Calculated properties

r2SCAN+rVV10 gives the etch step (*GeH)(*Si)2Si(OH) + H2O(g) → (*GeH)(*Si)Si(OH)2 + *SiH (H2O breaking the Si-Si back bond) on H-terminated Si0.5Ge0.5(100)-(2×1) with one H per dimer atom (reacting Si initially bonded to O (1.66 Å), Si (2.35 Å), Si (2.36 Å) and Ge (2.47 Å), breaking the 2.36 Å bond, cell area 1.22 nm²) (remark: one random arrangement of the alloy) an interatomic distance between the newly bonded Si and O atoms in the product of 1.65 Å and an interatomic distance between the newly bonded Si and H atoms in the product of 1.49 Å. r2SCAN+rVV10 predicts that the reaction O-SiH(NMe2)2* + OH → O-SiH(NMe2)(OH)* + NMe2 (ligand's substitution by a radical; following O-H* + SiH(NMe2)3 → O-SiH(NMe2)2* + HNMe2; the grafted Si is bonded to one O of the surface) on low-cristobalite SiO2(101) carrying 4.9 single (Q³) SiOH groups per 100 Å² (1.63 nm² supercell) has a Si–O interatomic distance for the new bond in the product structure of 1.64 Å. r2SCAN+rVV10 predicts that the reaction O-H* + O-SiH2(NEt2)* → (O)2SiH2* + HNEt2 (later ligand exchange; following O-H* + SiH2(NEt2)2 → O-SiH2(NEt2)* + HNEt2; the grafted Si is bonded to one O of the surface) on Si(100)-2×1 saturated with coadsorbed OH and H (one pair per dimer, all OH on one side of the row) (1.18 nm² supercell) (remark: may be largely strain) has a Si–O interatomic distance for the new bond in the product structure of 1.65 Å.